HSE06+D3 predicts that CdTe (space group R3̄m) has an a-axis lattice constant of 4.642 angstrom, a cell length c of 21.19 angstrom, a mass density of 6.049 g/cm^3 and a mean nearest-neighbour distance of 2.826 angstrom. As measured, CdTe (sphalerite, F-43m) has a density of 5867 kg/m³, or 5.867 g/cm³.

DFT (r2SCAN) gives Ni4Pt5Cu (space group P4/mmm) an a-axis lattice constant of 2.720 angstrom, a cell length c of 17.83 angstrom, a mass density of 16.03 g/cm^3 and a mean nearest-neighbour distance of 2.615 angstrom.